TiWB2 (Amm2) was studied in GGA-PBEsol, where its density of electronic states g(E) within roughly 0.2 eV on either side of the Fermi level equals 0.215 states/eV per atom, its ⟨v_F⟩ equals 4.627 10⁵ m/s, its intraband plasma frequency ω_p (isotropic average) equals 3.790 eV and its ρ_0λ averaged over transport directions equals 19.03 10⁻¹⁶ Ω m². YSc2InN (P4/mmm) (+1.5% uniaxial strain along [110]) was studied in r2SCAN meta-GGA, where its density of electronic states g(E) within roughly 0.2 eV on either side of the Fermi level equals 0.477 states/eV per atom, its E(ε) − E(0) equals 2.870 meV/atom and its uniaxial stress σ (positive in tension) equals 3.140 GPa. Zn₂TiSi (P4/mmm, tetragonal) (under biaxial strain of +2% in the (001) plane) was studied in r2SCAN meta-GGA, where its atomic volume equals 14.4 Å^3/atom. Within mBEEF, KCl₂ (I4/mmm, tetragonal) (using the RbCl₂ cell parameters) is found to have a computed minimum vertical band gap of 3.538 eV.